First-principles data

ωB97X-D3(BJ) run on gaseous Mo(NtBu)2Br, name: bromobis(tert-butylimido)molybdenum finished: zero-point energy = 6.959 eV
ωB97M-V//ωB97X-D3(BJ) run on gas-phase electron-impact dissociative ionization CoCl2(NH2) + e⁻ → Cl⁺ + CoCl(NH2) + 2e⁻ (remark: not checked against measurements) finished: thermochemical threshold energy at 0 K = 15.11 eV
rev-vdW-DF2 run on Ta(HBr)(NH)Br2 adsorbed on N-terminated ε-TaN(10-11) (remark: some starts fell apart, so it may be short-lived) finished: shortest bond from adsorbate Ta to surface N = 2.13 Å, shortest bond from adsorbate Ta to surface Ta = 2.80 Å, shortest bond from adsorbate Br to surface Ta = 2.69 Å, shortest bond from adsorbate N to surface Ta = 2.16 Å, longest Ta-Br bond length within the adsorbate = 3.08 Å, Br-H bond length within the adsorbate = 1.48 Å
r²SCAN run on monoclinic HfO2 (P21/c), interstitial H next to interstitial N, net spin 0 μB at charge 0 and 1 μB at charge -1 (remark: one charge is never the lowest (negative U); from an extrapolated curve; such values missed their lab check) finished: relaxation energy (charge -1, from the geometry of charge 0) = 3.12 eV, Huang Rhys factor (charge -1, from the geometry of charge 0) = 81